Relaxed structures from a DFT study of V at the coincidence interface of Rh(111) with Al-terminated α-Al2O3(0001)

They can include metastable forms and reference structures, such as a clean host or a free molecule. Learned potentials proposed many of the starting structures, and made any amorphous part.

A periodic cell (Al32O48Rh84V), relaxed in r2SCAN with the first 28 atoms held:
165
Lattice="8.0621 4.6547 0 -8.0621 4.6547 0 0 0 24.9" pbc="T T T"
O 1.308 0.843 20.363
O 2.65 3.04 20.363
O 0.077 3.103 20.363
O -2.723 3.17 20.363
O 5.339 3.17 20.363
O -3.954 5.43 20.363
O -1.381 5.367 20.363
O 4.108 5.43 20.363
O 6.681 5.367 20.363
O 1.308 5.498 20.363
O 2.65 7.694 20.363
O 0.077 7.758 20.363
Al -1.342 2.329 20.955
Al -5.374 4.656 20.955
Al 2.689 4.656 20.955
Al -1.342 6.983 20.955
Rh 0.012 1.549 23.277
Rh 2.687 1.564 23.277
Rh -4.019 3.876 23.277
Rh -1.344 3.892 23.277
Rh 1.336 3.872 23.277
Rh 4.043 3.876 23.277
Rh 6.718 3.892 23.277
Rh -2.695 6.2 23.277
Rh 0.012 6.203 23.277
Rh 2.687 6.219 23.277
Rh 5.367 6.2 23.277
Rh 1.336 8.527 23.277
Rh -1.342 0.789 0.514
Rh -5.373 3.115 0.515
Rh -2.678 3.095 0.514
Rh -0.012 3.098 0.511
Rh 2.688 3.116 0.512
Rh -6.709 5.422 0.511
Rh -4.044 5.426 0.514
Rh -1.343 5.443 0.515
Rh 1.353 5.422 0.514
Rh 4.019 5.426 0.514
Rh -2.678 7.75 0.514
Rh -0.012 7.753 0.513
Rh -4.032 2.327 2.661
Rh -1.343 2.328 2.677
Rh 1.343 2.328 2.659
Rh 4.029 2.329 2.66
Rh -8.06 4.655 2.66
Rh -5.376 4.655 2.676
Rh -2.69 4.656 2.657
Rh -0.002 4.652 2.66
Rh 2.687 4.654 2.676
Rh 5.376 4.656 2.657
Rh -1.344 6.982 2.676
Rh 1.343 6.979 2.657
Rh -0.002 1.55 4.843
Rh -2.689 1.553 4.846
Rh 2.688 1.551 4.843
Rh -4.033 3.877 4.846
Rh -1.348 3.881 4.84
Rh 1.342 3.88 4.843
Rh 4.033 3.88 4.84
Rh -2.688 6.209 4.843
Rh -0.003 6.204 4.843
Rh 2.688 6.206 4.846
Rh -1.342 8.532 4.843
Rh 1.343 8.529 4.84
Rh -1.341 0.775 7.027
Rh -2.708 3.112 7.019
Rh -0.011 3.108 7.005
Rh 2.697 3.109 7.005
Rh 5.39 3.114 7.018
Rh -6.718 5.419 7.005
Rh -4.032 5.433 7.026
Rh -1.361 5.439 7.017
Rh 1.341 5.428 7.026
Rh 4.048 5.442 7.019
Rh -0.001 7.739 7.017
Rh 2.688 7.736 7.018
Rh 1.342 2.326 9.104
Rh -1.369 2.352 9.145
Rh -5.386 4.622 9.143
Rh 2.718 4.662 9.145
Rh 4.062 2.364 9.154
Rh -2.702 4.656 9.194
Rh -0.05 4.665 9.152
Rh 5.381 4.664 9.194
Rh -1.346 6.982 9.204
Rh 1.347 6.968 9.193
Rh 4.029 6.981 9.246
Rh 0.015 9.261 9.153
Rh -0.092 1.474 11.198
Rh 1.318 3.995 11.198
Rh -5.266 6.165 11.197
Rh -1.385 3.825 11.385
Rh 6.64 3.836 11.4
Rh -6.659 3.87 11.384
Rh -4.028 3.917 11.411
Rh 4.001 3.936 11.386
Rh -2.615 6.16 11.4
Rh 2.647 6.191 11.413
Rh 5.404 6.179 11.413
Rh -0.003 6.292 11.399
V 1.343 2.328 12.72
Al -4.031 2.328 13.43
Al 8.035 4.65 13.368
Al 0.009 4.681 13.368
Al -4.013 6.961 13.369
O 6.591 3.853 13.826
O -4.017 4.008 13.827
O -2.601 6.109 13.826
O 5.479 6.13 13.826
O 2.57 6.155 13.826
O 0.041 6.33 13.827
O -1.416 3.843 13.863
O 4.036 3.96 13.863
O 1.411 8.489 13.864
O 0.128 1.605 14.068
O 2.578 1.636 14.068
O 1.326 3.742 14.068
Al -1.343 6.982 14.797
Al -1.352 2.336 14.854
Al -5.377 4.643 14.854
Al 2.699 4.659 14.853
Al 5.374 4.649 15.056
Al -2.682 4.658 15.056
Al 1.339 6.986 15.056
Al 1.344 2.328 15.434
O -1.35 0.87 16.018
O -2.618 3.059 15.999
O -5.37 3.186 15.999
O -4.109 5.378 16.018
O 1.429 5.39 16.018
O 3.958 5.394 15.999
O -1.339 5.534 15.999
O -2.6 7.703 15.999
O -0.091 7.711 16
O -0.131 3.057 16.122
O 2.713 3.241 16.122
O -6.611 5.341 16.122
Al -4.03 2.328 16.927
Al -0.008 4.689 16.953
Al -3.996 6.973 16.953
Al -0.024 9.286 16.953
Al -1.348 2.337 17.447
Al -5.378 4.647 17.447
Al 2.698 4.656 17.447
Al -1.343 6.983 17.398
O 0.016 1.439 18.219
O 2.779 1.623 18.219
O -4.009 3.769 18.206
O 4.068 3.776 18.222
O 1.238 3.924 18.219
O 6.799 3.943 18.204
O -1.271 3.963 18.222
O 0.016 6.107 18.204
O -2.781 6.244 18.204
O 5.269 6.245 18.206
O 2.774 6.28 18.206
O 1.237 8.555 18.222
Al 1.345 2.329 19.261
Al -2.686 4.657 19.253
Al 5.377 4.655 19.253
Al 1.344 6.982 19.253
Al -4.03 2.328 19.502
Al 4.034 2.331 19.508
Al -8.059 4.653 19.508
Al -0.002 4.656 19.508

A slab (Al32O48Rh83V, net moment 3.7 μB), relaxed in r2SCAN with the first 28 atoms held:
164
Lattice="8.0621 4.6547 0 -8.0621 4.6547 0 0 0 35.74" pbc="T T F"
O 1.308 0.843 13.251
O 2.65 3.039 13.251
O 0.077 3.103 13.251
O -2.723 3.17 13.251
O 5.34 3.17 13.251
O -3.954 5.43 13.251
O -1.381 5.367 13.251
O 4.108 5.43 13.251
O 6.681 5.367 13.251
O 1.308 5.497 13.251
O 2.65 7.694 13.251
O 0.077 7.757 13.251
Al -1.342 2.328 13.843
Al -5.373 4.655 13.843
Al 2.689 4.655 13.843
Al -1.342 6.983 13.843
Rh 0.012 1.548 16.164
Rh 2.687 1.564 16.164
Rh -4.019 3.876 16.164
Rh -1.344 3.891 16.164
Rh 1.336 3.872 16.164
Rh 4.043 3.876 16.164
Rh 6.718 3.891 16.164
Rh -2.695 6.199 16.164
Rh 0.012 6.203 16.164
Rh 2.687 6.219 16.164
Rh 5.367 6.199 16.164
Rh 1.336 8.527 16.164
Al 0.001 0.001 6.5
Al -4.03 2.328 6.5
Al 4.032 2.328 6.499
Al 0.001 4.655 6.5
O 2.576 1.531 6.707
O 0.04 1.661 6.707
O 1.42 3.792 6.707
O -1.455 3.859 6.707
O 6.607 3.859 6.707
O -3.991 3.988 6.707
O 4.071 3.988 6.707
O -2.611 6.12 6.707
O 5.451 6.12 6.707
O 2.576 6.186 6.707
O 0.04 6.315 6.707
O 1.42 8.447 6.707
Al -1.342 2.328 7.622
Al -5.373 4.655 7.622
Al 2.689 4.655 7.622
Al -1.342 6.983 7.623
Al 1.345 2.328 7.876
Al -2.686 4.655 7.876
Al 5.376 4.655 7.876
Al 1.345 6.983 7.876
O -1.342 0.876 8.884
O -2.6 3.054 8.884
O -0.085 3.055 8.884
O -5.373 3.203 8.884
O 2.689 3.203 8.884
O -6.631 5.381 8.884
O -4.116 5.382 8.884
O 1.431 5.381 8.884
O 3.946 5.382 8.884
O -1.342 5.531 8.884
O -2.6 7.708 8.884
O -0.085 7.71 8.884
Al 0.001 0.001 9.773
Al -4.03 2.328 9.773
Al 4.032 2.328 9.773
Al 0.001 4.655 9.773
Al -1.342 2.328 10.219
Al -5.373 4.655 10.219
Al 2.689 4.655 10.219
Al -1.342 6.983 10.219
O 0.011 1.448 11.09
O 2.774 1.613 11.09
O -4.02 3.775 11.09
O 4.042 3.776 11.09
O -1.257 3.94 11.09
O 1.25 3.923 11.09
O 6.805 3.94 11.09
O 0.011 6.103 11.09
O -2.781 6.251 11.09
O 2.774 6.268 11.09
O 5.281 6.251 11.09
O 1.25 8.578 11.09
Al 1.345 2.328 12.083
Al -2.686 4.655 12.083
Al 5.376 4.655 12.083
Al 1.345 6.983 12.083
Al 0.001 0.001 12.347
Al -4.03 2.328 12.347
Al 4.033 2.328 12.347
Al 0.001 4.655 12.347
Rh -1.343 0.79 18.325
Rh -5.374 3.117 18.323
Rh -2.676 3.095 18.325
Rh -0.013 3.097 18.324
Rh 2.688 3.117 18.323
Rh -6.707 5.422 18.328
Rh -4.044 5.425 18.323
Rh -1.343 5.445 18.328
Rh 1.355 5.422 18.323
Rh 4.017 5.424 18.328
Rh -2.677 7.749 18.323
Rh -0.013 7.752 18.323
Rh -0.001 0 20.494
Rh -1.345 2.327 20.518
Rh 1.342 2.326 20.493
Rh 4.03 2.326 20.496
Rh -5.374 4.652 20.516
Rh -2.688 4.654 20.493
Rh -0.002 4.654 20.494
Rh 2.684 4.653 20.516
Rh 5.373 4.655 20.493
Rh -1.345 6.984 20.516
Rh 1.342 6.981 20.495
Rh 4.03 6.981 20.494
Rh -2.686 1.552 22.712
Rh -0.003 1.552 22.711
Rh 2.684 1.553 22.708
Rh -4.039 3.882 22.694
Rh -1.345 3.876 22.711
Rh 1.349 3.882 22.694
Rh 4.032 3.879 22.708
Rh -2.689 6.203 22.709
Rh 0 6.203 22.708
Rh 2.688 6.207 22.708
Rh -1.345 8.525 22.694
Rh 1.34 8.534 22.709
Rh -1.344 0.794 24.923
Rh 1.342 0.776 24.91
Rh -5.373 3.103 24.916
Rh -2.671 3.093 24.923
Rh -0.017 3.093 24.923
Rh 2.684 3.103 24.916
Rh 5.376 3.105 24.916
Rh -4.031 5.428 24.915
Rh -1.344 5.429 24.91
Rh 1.342 5.427 24.916
Rh 4.031 5.431 24.911
Rh -0.002 7.759 24.915
Rh -0.024 0.037 27.082
Rh -3.988 2.327 27.081
Rh 1.298 2.326 27.081
Rh 4.03 2.326 27.08
Rh -2.667 4.616 27.081
Rh -0.024 4.616 27.081
Rh -5.377 4.655 27.085
Rh 2.687 4.654 27.086
Rh 5.396 4.692 27.081
Rh -1.344 6.98 27.085
Rh 1.342 6.981 27.08
V -1.345 2.327 27.182
Rh -2.666 1.564 29.224
Rh -0.025 1.564 29.224
Rh -4.035 3.877 29.235
Rh -1.345 3.85 29.224
Rh 1.341 3.877 29.236
Rh 4.023 3.873 29.224
Rh 6.715 3.876 29.236
Rh -5.37 6.202 29.223
Rh -2.691 6.214 29.224
Rh -0.001 6.213 29.223
Rh 2.678 6.202 29.224
Rh 1.349 8.527 29.224
